{"formula": "Ta2AlC", "sg": "No. 194", "case": "Bi diffusion via vacancies, on Al's site, paired with a vacancy of Al", "xc": "PBEsol on r²SCAN geometries", "remark": "the same calculation in r2SCAN missed its lab check; may not be converged with the cell's size; diffusion in real samples may be far faster", "Q with thermal equilibrium vacancies (relative to bulk Al) [eV]": 3.20}
{"formula": "AlN(10-10) passivated with one OH group on every outermost Al and one H atom on every outermost N", "case": "band of the symmetric N-C stretch of CH3 bonded to N (mixed with the rock of CH3 bonded to N; 3 modes per cell) at the reacting site after the step O-H* + Hf(NMe2)4 → O-Hf(NMe2)3* + HNMe2, 0.9 nm² cell", "xc": "GGA-PBEsol", "remark": "not checked against measurements; the product may have lower forms; rough, from few k-points", "in-plane IR intensity per cell (x + y) [km/mol]": 500}